{"formula": "monoclinic C3 Si3 Sn2", "sg": "Pm, #6", "case": "(100) plane strained biaxially by +1%, remaining dimensions unchanged", "xc": "PET-MAD-S 1.6 (machine-learned potential)", "strain energy per atom [meV atom⁻¹]": 1.431}
{"formula": "rhombohedral Ge2 Ni1 Pt1 Si2", "sg": "R-3m, #166", "case": "under uniaxial strain of +2.4% in the [0001] direction", "xc": "MACE-MPA-0 (machine-learned potential)", "strain energy per atom [meV atom⁻¹]": 2.819, "uniaxial stress (tension positive) [GPa]": 2.412}
{"formula": "cubic Ba1 F6 Fr2 Sr1", "sg": "Fm-3m, #225", "case": "(111) in-plane biaxial strain of -2%", "xc": "r2SCAN+D3(BJ)", "remark": "doubtful: the cell may not be fully relaxed", "strain energy per atom [meV atom⁻¹]": 2.630, "mean in-plane stress σ_∥ (positive = tensile) [GPa]": -0.901}
{"formula": "LaFBr2", "sg": "P63/mmc", "case": "+1.5% uniaxial strain along [11-20], other dimensions held", "xc": "rVV10", "strain energy per atom [meV atom⁻¹]": 1.663, "uniaxial stress (tension positive) [GPa]": 1.292}
{"formula": "hexagonal Ca1 O1 S1 Zn1", "sg": "P63mc, #186", "case": "under uniaxial strain of -1.5% in the [11-20] direction", "xc": "DFT (PBEsol)", "strain energy per atom [meV atom⁻¹]": 1.240, "uniaxial stress (tension positive) [GPa]": -1.573}
{"formula": "Ge3Si", "sg": "P-4m2", "case": "+3% uniaxial strain along [001], other dimensions held", "xc": "r2SCAN-L", "strain energy per atom [meV atom⁻¹]": 8.431, "uniaxial stress (tension positive) [GPa]": 3.452}
{"formula": "fcc Au", "case": "under uniaxial strain of +3% in the [110] direction", "xc": "vdW-DF3-opt2", "remark": "doubtful", "strain energy per atom [meV atom⁻¹]": 3.290}
{"formula": "InGa3As3N", "sg": "Pm", "case": "+3.6% uniaxial strain along [001]", "xc": "N12", "strain energy per atom [meV atom⁻¹]": 9.546, "uniaxial stress (tension positive) [GPa]": 4.199}
{"formula": "hexagonal La2O3", "sg": "P-3m1", "case": "+2% uniaxial strain along [1-100], other dimensions held", "xc": "DFT (PBEsol)", "strain energy per atom [meV atom⁻¹]": 4.079, "uniaxial stress (tension positive) [GPa]": 4.083}
{"formula": "HgTe", "sg": "F-43m", "case": "-1.5% uniaxial strain along [110], other dimensions held", "xc": "r2SCAN meta-GGA", "strain energy per atom [meV atom⁻¹]": 1.510, "uniaxial stress (tension positive) [GPa]": -0.929}
{"formula": "orthorhombic F5 In1 Sn1", "sg": "Immm, #71", "case": "(001) in-plane biaxial strain of +1.5%", "xc": "DFT (PBEsol)", "strain energy per atom [meV atom⁻¹]": 2.640, "mean in-plane stress σ_∥ (positive = tensile) [GPa]": 1.321}
{"formula": "hexagonal Ir1 La1 Zn1", "sg": "P-6m2, #187", "case": "under uniaxial strain of +0.8% in the [1-100] direction", "xc": "PET-MAD-S 1.6 (machine-learned potential)", "strain energy per atom [meV atom⁻¹]": -0.258, "uniaxial stress (tension positive) [GPa]": -0.414}
{"formula": "trigonal Al2 Mg2 Se1 Te4", "sg": "P-3m1, #164", "case": "under uniaxial strain of -1% in the [1-100] direction", "xc": "r2SCAN+rVV10", "strain energy per atom [meV atom⁻¹]": 0.582, "uniaxial stress (tension positive) [GPa]": -0.654}
{"formula": "rhombohedral LaAlO3", "case": "[1-100], [11-20] shear strain component = +1.5%", "xc": "PET-MAD-S 1.6 (machine-learned potential)", "strain energy per atom [meV atom⁻¹]": 0.947, "shear stress [GPa]": 1.935}
{"formula": "rhombohedral Al4C3", "case": "under uniaxial strain of -1.5% in the [1-100] direction", "xc": "DFT-LDA", "strain energy per atom [meV atom⁻¹]": 2.418, "uniaxial stress (tension positive) [GPa]": -4.498}
{"formula": "trigonal Cs1 F6 K1 Zr1", "sg": "P312, #149", "case": "(10-10) in-plane biaxial strain of -4.5%", "xc": "r2SCAN meta-GGA", "strain energy per atom [meV atom⁻¹]": 5.520, "mean in-plane stress σ_∥ (positive = tensile) [GPa]": -0.867}